{"compound": "Fe3As2P4", "space_group": "Pnnm", "system": "compare: mixture", "method": "RPBE", "volume V from the Hammer–Hansen–Nørskov functional (RPBE) [Å^3/atom]": 13.81, "RPBE enthalpy of formation ΔHf at 0 K [eV atom⁻¹]": -0.341}
{"compound": "LiBPO4F", "space_group": "Cc", "method": "HSE", "computed minimum direct energy gap [eV]": 8.97}